According to ωB97M-V//ωB97X-D3(BJ), the unimolecular decomposition TeCl3⁻ → Cl⁻ + TeCl2 in vacuum (remark: not checked against measurements) has a dissociation energy at 0 K of 1.76 eV.
At the r²SCAN-D4//ωB97X-D3(BJ) level, the gas-phase ion-pair formation e⁻ + TeCl(NHMe) → TeCl⁻ + NHMe⁺ (rearranged) + e⁻ (remark: not checked against measurements) shows a thermochemical reaction threshold ΔE(0 K) of 5.98 eV.
According to r²SCAN-D4//ωB97X-D3(BJ), the gas-phase dissociative electron attachment e⁻ + Ru(acac)2 → Ru(acac) + acac⁻ (acac: acetylacetonato) (remark: not checked against measurements; a ground state's spin is unsure) has a thermochemical reaction threshold ΔE(0 K) of 2.04 eV.
At the optB86b-vdW on r²SCAN geometries level, Cu migration by the vacancy mechanism in NbC (Fm-3m) (on C's site, paired with a vacancy of C) (remark: not checked against measurements) shows a solute–vacancy binding energy (positive = attractive) of -0.05 eV.